crystal, space group, system, functional, remark, formation enthalpy [eV]
LiAuP2, Cc, "V_P^× (4-fold site), 32-atom host supercell, chemical potentials taken from the elemental phases", r2SCAN, doubtful: it includes the strain energy of another functional's geometry, 2.16
Pt5In2, Cccm, "O_i^×, Pt-rich case, periodic cell with 28 atoms", SevenNet-0 (machine-learned potential), -, -0.45
Sr3Pd7In2, C2/m, "neutral In vacancy, 36-atom cell, from the pure elements", MACE-MPA-0 (machine-learned potential), -, 1.24
Ti2CSb, R-3m, "V_Ti^×, 28-atom host supercell, chemical potentials taken from the elemental phases", PBEsol, -, 3.29
Ga6Al2P5Sb3, R3m, "neutral Ga-on-Al antisite (site 2 of 2), 48-atom cell, from the pure elements", PBEsol, -, 0.03
Mg3Sn5O8, Pm, "V_Sn^× (site 4 of 5), 32-atom host supercell, chemical potentials taken from the elemental phases", PBEsol+D3(BJ), doubtful: it includes the strain energy of another functional's geometry, 2.57
KHBrI, Pm, "K_i^×, 48-atom host supercell, chemical potentials taken from the elemental phases", r2SCAN, doubtful: it includes the strain energy of another functional's geometry, 0.44
CdZn7SeTe7, Pm, "V_Te^× (site 1 of 7), 32-atom host supercell, chemical potentials taken from the elemental phases", r2SCAN+SOC, doubtful: it includes the strain energy of another functional's geometry, 3.72
V2ReMoS8, Pmm2, "v_S^× (next to 2 Mo and 1 V), 24-atom host supercell, chemical potentials taken from the elemental phases", HSE06, doubtful: it includes the strain energy of another functional's geometry, 2.43
CaTcF6, Fm-3m, "V_Tc^×, 32-atom host supercell, chemical potentials taken from the elemental phases", r2SCAN, -, 12.70
TaSn2SSe5, Cm, "F_i^×, 27-atom host supercell, chemical potentials taken from the elemental phases", N12, doubtful: it includes the strain energy of another functional's geometry, -2.02
Ge3SSeTe, Cm, "Ge_i^×, 24-atom host supercell, chemical potentials taken from the elemental phases", LDA, -, 2.34
Hf4VC5, R-3m, "v_C^× (site 1 of 3), 30-atom host supercell, chemical potentials taken from the elemental phases", PBEsol, -, 0.90
PtNi5GeSi5, Pm, "V_Ni^× (site 3 of 5), 24-atom host supercell, chemical potentials taken from the elemental phases", PBEsol, -, 1.69
EuFe4Al8, I4/mmm, "V_Fe^×, 26-atom host supercell, chemical potentials taken from the elemental phases", PBEsol, -, 1.96
MnCr2TeO8, Cmmm, "V_O^× (next to 1 Cr, 1 Mn and 1 Te), 24-atom host supercell, chemical potentials taken from the elemental phases", r2SCAN, not the ground state; doubtful: it includes the strain energy of another functional's geometry, 2.68
In5Ga3Te2Se6, P3m1, "Ga_In^× (site 5 of 5), 48-atom host supercell, chemical potentials taken from the elemental phases", mBEEF, doubtful: it includes the strain energy of another functional's geometry, -0.07
HfRhNiSn, F-43m, "Hf_Ni^×, 32-atom host supercell, chemical potentials taken from the elemental phases", HSE06, doubtful: it includes the strain energy of another functional's geometry, 1.14
CoPdSi4, R-3m, "V_Pd^×, 24-atom host supercell, chemical potentials taken from the elemental phases", AM05, doubtful: it includes the strain energy of another functional's geometry, 2.52
NiSi2, Fm-3m, "neutral Ni vacancy, 24-atom cell, Si-rich", PBEsol, -, 1.07
Nb4AuSiC2, P-6m2, "V_C^×, 32-atom host supercell, chemical potentials taken from the elemental phases", r2SCAN-L, doubtful: it includes the strain energy of another functional's geometry, 2.43
BaCaSbBr, R-3m, "V_Ca^×, 32-atom host supercell, chemical potentials taken from the elemental phases", r2SCAN, -, 4.25
RuAuZn2, P4/mmm, "Au_Zn^×, 32-atom host supercell, chemical potentials taken from the elemental phases", PBEsol, -, 1.29
HfSnGe2O8, C2/m, "neutral O vacancy (next to 1 Ge, 1 Hf and 1 Sn), 36-atom cell, from the pure elements", PBEsol, -, 4.04
Hf2TiGeO8, Pmmm, "V_O^× (next to 1 Hf and 2 Ti), 36-atom host supercell, chemical potentials taken from the elemental phases", HSE06, doubtful: it includes the strain energy of another functional's geometry, 5.70
H8CdC4N6S4, P-1, "S_i^×, 46-atom host supercell, chemical potentials taken from the elemental phases", r2SCAN+D4, doubtful: it includes the strain energy of another functional's geometry, 1.33
CdZn5SSe5, Cm, "V_Zn^× (site 2 of 5), 36-atom host supercell, chemical potentials taken from the elemental phases", LDA, doubtful: it includes the strain energy of another functional's geometry, 3.44
TiTaNb2N4, P4mm, "neutral N vacancy (next to 1 Nb, 1 Ta and 4 Ti), 32-atom cell, from the pure elements", r2SCAN, -, 2.66
In3AlP2Sb2, Fmm2, "In_Al^×, 32-atom host supercell, chemical potentials taken from the elemental phases", PET-OMat-S (machine-learned potential), -, 0.47
La4BiTe7, P-4m2, "V_Te^× (site 1 of 5), 24-atom host supercell, chemical potentials taken from the elemental phases", PET-OMAD-S (machine-learned potential), -, 1.72
La8SiSb5, I-4, "La_i^×, 28-atom host supercell, chemical potentials taken from the elemental phases", TM, doubtful: it includes the strain energy of another functional's geometry, 1.69
TaV5C6, C2/m, "v_V^× (site 3 of 3), 36-atom host supercell, chemical potentials taken from the elemental phases", HSE06, doubtful: it includes the strain energy of another functional's geometry, 4.85